{"formula": "scandium monogermanide", "sg": "Cmcm", "xc": "r2SCAN meta-GGA", "magnetic moment per atom [μB per atom]": 0.00}
{"formula": "RhSn2", "sg": "Fm-3m", "xc": "r2SCAN meta-GGA", "magnetic moment per atom [μB per atom]": 0.00}
{"formula": "Th3Be2Ge3H", "sg": "P-62m", "xc": "r2SCAN meta-GGA", "magnetic moment per atom [μB per atom]": 0.00}
{"formula": "scandium oxyiodide", "sg": "P4/nmm", "xc": "optB86b-vdW", "magnetic moment per atom [μB per atom]": 0.00}